Computed values

formula, symmetry, system, theory, remark, result
F-covered amorphous Al2O3 (7.2 F atoms/nm²), -, "reaction Al* + 3 F* + 2 CH4(g) → Al vacancy + AlF(CH3)2(g) + 2 HF(g) at a top Al atom (originally bonded to 2 O and 2 F), surface area of 1.11 nm² per cell", ωB97M-V//r2SCAN+rVV10, "r2SCAN+rVV10 missed its lab check on which materials etch; one patch of a glass that a learned potential made; the surface is metastable, as it has a lower form", overall reaction energy per atom removed 6.83 eV
CH3CH2CH2(ads) on Rh(211), -, -, RPBE//rev-vdW-DF2, the same calculation in rev-vdW-DF2 missed its lab check, E_form using CH4 gas and H2 gas as references 2.22 eV
dissociation of gas-phase PF2Br⁺ into PF2⁺ and Br, -, -, ωB97M-V//ωB97X-D3(BJ), not checked against measurements, energy change on dissociation at 0 K 1.25 eV
wurtzite GaN, P63mc, "As on N's site, charge +1, spin 1/2, about C1 symmetry, nucleus: N with 4 Ga at 1.93 to 1.97 Å, 3.2 Å from the atom with the most spin", HSE06, -, isotropic hyperfine parameter A_iso of ¹⁴N 8.92 MHz; dipolar hyperfine coupling T of ¹⁴N (A∥ = A_iso + 2T) 4.78 MHz; spin density integrated over the atom's Voronoi cell 0.091 electrons; local s-channel spin population (PAW-sphere projection) 0.004 electrons; p-orbital spin population in the atom's PAW sphere 0.065 electrons
5-atom Ir cluster on the Ru(0001) surface, -, "most stable cluster geometry obtained, surface reaction not included", r2SCAN+rVV10, "this method missed its lab check; a larger cell may hold a lower, longer shape", "energy gain per atom on clustering of isolated adatoms (positive if clustering is favorable) 0.56 eV; binding energy of one atom to the rest of the adsorbed cluster, relative to an isolated adatom (positive if bound) 1.01 eV; excess energy per atom relative to the bulk metal 0.88 eV; E_bind per atom, free-atom reference (positive = stable) 6.70 eV; fragmentation energy into adsorbed clusters of 3 and 2 atoms 1.30 eV"
amorphous SiO2 with 4.1 OH per nm², -, "reaction O-[C3H9Si]* + HfCp(OMe)3 → O-Hf(C5H5)(OMe)2* + [C3H9Si]OMe (HfCp(OMe)3 = (cyclopentadienyl)trimethoxohafnium) at a full inhibitor layer of (dimethylamino)trimethylsilane (bound by SiMe3(NMe2) + H* → SiC3H9* + C2H7N; 2.8 per nm²), less one molecule per cell,, 1.45 nm² cell", r2SCAN+rVV10, an unconfirmed saddle; one patch of a glass that a learned potential made; the slab has a lower form, "q_B(reacting Si, TS) from Bader charge analysis 2.99 e; q_B(reacting Hf, TS) from Bader charge analysis 2.57 e"
Ge(OGeH3)3-GeH3(aq), -, before the bond indicated by the dash is attacked, B3LYP-D4/C-PCM, -, Ge–Ge distance to the leaving group 2.429 Å
thermal ALD process for WSi2 with WCl5 as the first precursor and SiH3CH3 as the second reactant on Si-terminated tetragonal WSi2(112), -, "doses: 10 Pa for 2 s then 100 Pa for 10 s, with 5 s purges", a mean-field microkinetic model on r2SCAN+rVV10//rev-vdW-DF2 (worse than guessing on published processes), "this model missed its lab check; some by-products' volatility is assumed; saturation is unsure, as dense layers rebuild the surface; self-limited growth, with solid C favoured; the amount may depend on the film's assumed reach", net growth per cycle (GPC) of Si at 400 °C 3.9 atoms/nm²; net growth per cycle (GPC) of W at 400 °C 2.0 atoms/nm²
Si, -, "zirconium interstitial defect (Zr_i), charge 0, spin 1, about C3v symmetry, nucleus: Zr with 10 Si at 2.48 to 2.83 Å, part of the defect and with the most spin", DD-PBE0 on HSE06 geometries, not checked against measurements; the ground state is unsure; not fully relaxed, ⁹¹Zr nuclear quadrupole coupling constant (NQCC) 9.10 MHz
Pt2MgCa2, Immm, "structure optimized with r2SCAN, axes chosen so that c > b > a", r2SCAN + Boltzmann transport with a constant relaxation time, this method missed its lab check on Hall coefficients for a constant mean free path; a component's sign depends on the scattering that is assumed, "ordinary Hall coefficient R_0 at 295 K in a weak field parallel to a (negative for electron-like carriers) -0.225 ×10⁻¹⁰ m³/C; ordinary R_H (B ∥ b, B → 0, 295 K) -1.29 ×10⁻¹⁰ m³/C; weak-field ordinary Hall constant at 295 K for a c-axis field (positive if hole-like) 0.113 ×10⁻¹⁰ m³/C; ordinary Hall coefficient R_0 in the weak-field limit at 295 K, averaged over directions (negative for electron-like carriers) -0.467 ×10⁻¹⁰ m³/C"
Fe_4 cluster on monolayer WSe2, -, lowest-energy 3D or upright configuration, r2SCAN+rVV10, -, "shortest Fe-Fe distance in the cluster 2.26 Å; shortest bond length to surface Se 2.36 Å; net Bader charge of the cluster 0.75 e; total Hirshfeld spin moment of the cluster 11.8 μ_B; E_adh (vs. isolated cluster at its as-adsorbed geometry, positive if bound) 1.81 eV"
"t-Hf0.5Zr0.5O2 (001) slab in vacuum (P42/nmc, 6 cation layers)", -, "indexed with a = 3.6 Å, b = 3.6 Å, c = 5.2 Å, alternating Hf/Zr layers, coverage of 2 HF per 26 Å² surface cell on each side", r2SCAN+rVV10, not checked against measurements; it may have no barrier to the lower form; sensitive to the arrangement of H; only metastable, "unsigned vacuum potential jump ΔV_vac between opposite faces 0.00 eV; ionisation energy change ΔIE from the bare film (bulk band-edge reference, two-face average) -0.19 eV"
"In-Ga-Zn oxide (amorphous, 2:1:3 metal atomic ratio)", -, "In atom (with a share of the trapped electrons; neighbours O at 2.08, 2.09, 2.34 and 2.46 Å; nearest metal Ga at 2.62 Å; 2.65 Å from the defect) at interstitial H (charge -1; as a hydroxyl; nearest metals Zn at 2.4 Å, Zn at 2.5 Å, In at 2.6 Å, In at 2.6 Å and In at 2.7 Å)", r2SCAN, "such values missed their lab check, which had only other elements; a learned potential made the glass; metals trap two of the electrons, and in HSE06 such forms are almost never as stable as charge +1; includes a lasting rearrangement of the glass; the sign means little, as η is near 1", ¹¹⁵In quadrupolar coupling constant C_Q 283 MHz; η_Q 0.87
"amorphous Si3N4 film surface with NH2 and NH site densities of 4.3 and 4.3 nm⁻², respectively", -, "reaction N-H* + GeH4 → N-GeH3* + H2, supercell area 1.16 nm², p_gas = 10 Pa", transition-state theory on HSE06-D3(BJ)//r2SCAN+rVV10, r2SCAN+rVV10 missed its lab check on sticking probabilities; its edge-sharing tetrahedra may be unusually reactive; one patch of a glass that a learned potential made; the slab has a lower form, "lg(r_net / s⁻¹) per site, competing pathways excluded, T = 150 °C -16.7; lg(r_net / s⁻¹) per site, competing pathways excluded, T = 250 °C -13.4; lg(r_net / s⁻¹) per site, competing pathways excluded, T = 350 °C -11.1; lg(r_net / s⁻¹) per site, competing pathways excluded, T = 450 °C -9.4"
reaction Hf(N(CH3)2)* + H* → Hf* + HN(CH3)2* on Si-terminated HfSi(210) (axes b < c < a), -, -, harmonic transition-state theory on optB88-vdW//rev-vdW-DF2, "the same calculation in rev-vdW-DF2 missed its lab check on barriers; a lower minimum lies just before the saddle; only an estimate, as no saddle converged", "log10(k_f/s⁻¹) at 200 °C, per site at unit coverages -2.6; log10(k_f/s⁻¹) at 300 °C, per site at unit coverages 0.2; log10(k_f/s⁻¹) at 400 °C, per site at unit coverages 2.1"
am-InGaZnO4, -, "In atom (neighbours O at 2.15, 2.21, 2.22 and 2.25 Å; H at 2.09 Å; nearest metal Zn at 2.97 Å; 1.85 Å from the defect) with the most spin in its sphere at an O vacancy holding one H (charge 0; as H on metal; the missing O was bonded to 1 In, 1 Ga and 1 Zn; nearest metals In at 1.9 Å, Zn at 2.0 Å, Ga at 2.3 Å, In at 2.8 Å and In at 3.5 Å)", LAK on r2SCAN geometries, not checked against measurements; a learned potential made the glass; it may ionize in a larger cell; the isotropic part lacks core polarization; this form is never the stable one in HSE06, isotropic hyperfine constant A_iso of ¹¹⁵In 3257 MHz; ¹¹⁵In hyperfine coupling tensor principal component (smallest in magnitude) 3195 MHz; A_mid(¹¹⁵In) (hyperfine principal value of intermediate magnitude) 3198 MHz; largest-magnitude principal value of the ¹¹⁵In hyperfine tensor 3379 MHz
solid Ti(C13H14Si)(NMe2)2 (C13H14Si has SMILES c1c[cH-]c([Si]2(c3cc[cH-]c3)CCC2)c1), -, "molecular crystal, space group P-1, 2 formula units per primitive cell, hypothetical packing copied from the Zr analogue", r2SCAN-D4//rev-vdW-DF2, the same calculation in rev-vdW-DF2 missed its lab check on differences between like compounds, "vibrationless sublimation energy Δ_subE at 0 K 111.2 kJ/mol; latent heat of sublimation at 298 K, estimated by subtracting 2RT from the static energy 106.2 kJ/mol; D4 dispersion correction to the static sublimation energy 78.7 kJ/mol"
gaseous MgH(OMe), -, name: hydrido(methoxo)magnesium, ωB97M-V//ωB97X-D3(BJ), -, Mg 3s weight in the excess-electron MO of the relaxed anion 41 %; H 1s weight in the excess-electron MO of the relaxed anion 14 %; excess-electron MO fraction outside the free atoms' occupied AO shells (optimized anion) 42 %; root-mean-square (RMS) radius of the orbital occupied by the extra electron in the geometry-optimized anion 2.7 Å
Ta2Be17, R-3m, r2SCAN structure, r2SCAN, -, "(ρ₀λ)_a, constant mean free path 16.2 ×10⁻¹⁶ Ω m²; ρλ along the c axis at constant λ 14.3 ×10⁻¹⁶ Ω m²; resistivity times electron mean free path (same λ for all states, from the directional mean of the conductivity) 15.5 ×10⁻¹⁶ Ω m²"
"freestanding (101)-oriented ZrO2 thin film 8 cation layers thick, cut from the ferroelectric orthorhombic Pca2_1 phase", -, "polarization along c, H2O adsorbed on both sides, 1 per side per 37 Å² surface cell", r2SCAN+rVV10, not checked against measurements; it may have no barrier to the lower form; only metastable, average cation–OH bond length for 2-fold coordinated OH on the negative polar surface 2.20 Å; average net Bader charge of 2-fold cation-coordinated OH at the negative polar surface -0.68 e
SiHCl3 adsorption complex on clean Cu(111), -, 1.14 intact molecules per nm², r2SCAN+rVV10, "at best metastable, as a reacted form is lower in r2SCAN+rVV10", "d_min(Cl_ads···Cu_surf), nonbonded 3.17 Å; largest change in d(Si–Cl) from the free to the adsorbed molecule 0.003 Å; largest change in d(Si–H) from the free to the adsorbed molecule 0.001 Å"
"In-Ga-Zn oxide (amorphous, 2:2:1 metal atomic ratio)", -, "O atom (bonded to 1 In and 2 Ga at 1.80 to 2.14 Å), quenched, defect-free, sample ID 6", r2SCAN, such values missed their lab check; a learned potential made the glass, electric quadrupole coupling constant C_Q of the O-17 nucleus 5.22 MHz; η_Q 0.37
the aqueous cleavage of the Si-O bond of Si(OSiH3)2(OH)-OSiH3 (a cluster model of SiO2) by water (helped by F⁻), -, "3 further explicit waters, etchant at 1 mol/L, an alternative to the lowest path found, associative path", LC-ωPBE-D3(BJ)/SMD//B3LYP-D4, this method missed its lab check, Gibbs free energy barrier at 25 °C (largest rise from the reactants or any preceding minimum) 80.6 kJ/mol
am-In2O3, -, "O vacancy (charge +1; the missing O was bonded to 3 In; nearest metals In at 1.9 Å, In at 2.0 Å, In at 2.9 Å, In at 3.6 Å and In at 3.7 Å)", r2SCAN, not checked against measurements; a learned potential made the glass; it may ionize in a larger cell; this form is never the stable one in HSE06, "rms EPR linewidth ΔB_rms (whole pattern, In, Ga and H hyperfine structure) 271.3 mT; standard deviation of the full EPR spectrum due to In, Ga and H hyperfine splittings excluding the largest-contributing nucleus 142.9 mT; participation ratio (PR) of the spin density as a fraction of a roughly 180-atom cell 0.068"